Calculated properties

PBE predicts that Ga3AlO6 (Cm) (+1.5% uniaxial strain along [001]) has a strain energy of 1.654 meV per atom and a uniaxial stress (+ tensile, − compressive) of 3.401 GPa.
PET-OMat-S (machine-learned potential) gives wurtzite AlSb (P63mc) (-2.25% uniaxial strain along [0001]) a strain energy of 4.443 meV per atom and a uniaxial stress (+ tensile, − compressive) of -2.126 GPa.
PET-OMAD-S (machine-learned potential) predicts that In4Ga3AlN8 (Pm, monoclinic) (-2% equibiaxial strain in (001)) has a strain energy of 8.300 meV per atom and an average of the two in-plane principal stresses (tension taken as positive) of -5.081 GPa.
SevenNet-l3i5 (machine-learned potential) gives YNbCoAu (Amm2, orthorhombic) (+1.5% uniaxial deformation along [001], cell otherwise fixed) a strain energy of 1.592 meV per atom and a uniaxial stress (+ tensile, − compressive) of 1.766 GPa.
PET-OMat-S (machine-learned potential) predicts that Fe2CoNiB4 (Pm, monoclinic) ([100], [010] shear strain component = +1.2%) has a strain energy of 0.691 meV per atom and a τ_shear of 2.285 GPa.
PET-OMat-S+D3(BJ) (machine-learned potential) gives Hg2Cd2SeSTe2 (Pmm2, orthorhombic) (-0.5% equibiaxial strain in (001)) a strain energy of 0.192 meV per atom and an average of the two in-plane principal stresses (tension taken as positive) of -0.193 GPa.
PET-OMat-S (machine-learned potential) gives WO2Cl (P4/mmm) (+1.6% biaxial strain in the (001) plane) a strain energy of 13.43 meV per atom and an average of the two in-plane principal stresses (tension taken as positive) of 6.905 GPa.
PET-OMat-S (machine-learned potential) gives Ti2Mo2C3 (R3m, rhombohedral) (+1% equibiaxial strain in (0001)) a strain energy of 3.373 meV per atom and an average of the two in-plane principal stresses (tension taken as positive) of 4.340 GPa.
PET-OMat-S (machine-learned potential) gives Co2GeSi (P21, monoclinic) ([001], [010] shear strain component = +4.5%) a strain energy of 7.329 meV per atom and a τ_shear of 4.457 GPa.
PBEsol predicts that Ta4Ru2C3N3 (P-62m, hexagonal) (+3% equibiaxial strain in (10-10)) has a strain energy of 38.10 meV per atom and an average of the two in-plane principal stresses (tension taken as positive) of 18.21 GPa.
r2SCAN+D4 gives chalcopyrite CuGaSe2 (I-42d) (+1.5% biaxial strain in the (001) plane) a strain energy of 2.541 meV per atom and an average of the two in-plane principal stresses (tension taken as positive) of 1.242 GPa.
PET-OMAD-S (machine-learned potential) gives TaCr2 (P63/mmc) (-1.2% biaxial strain in the (11-20) plane) a strain energy of 2.030 meV per atom and an average of the two in-plane principal stresses (tension taken as positive) of -2.158 GPa.
MACE-MPA-0 (machine-learned potential) predicts that rock-salt VO (Fm-3m, cubic) (+3% equibiaxial strain in (110)) has a strain energy of 15.94 meV per atom and an average of the two in-plane principal stresses (tension taken as positive) of 8.413 GPa.
PET-MAD-S 1.6 (machine-learned potential) predicts that a two-dimensional crystal of MoS2 (under an in-plane biaxial strain of +3%) has a strain energy of 26.34 meV per atom and an average in-plane stress σ_2D (+ tensile, − compressive) of 4.387 N/m.
PET-MAD-S 1.6 (machine-learned potential) gives Cd3SeTe2 (P3m1, trigonal) (+1% strain applied along the [0001] axis) a strain energy of 0.462 meV per atom and a uniaxial stress (+ tensile, − compressive) of 0.477 GPa.
PBEsol predicts that Zr3N2O3 (Cmc21, orthorhombic) (+0.75% equibiaxial strain in (001)) has a strain energy of 1.755 meV per atom and an average of the two in-plane principal stresses (tension taken as positive) of 2.713 GPa.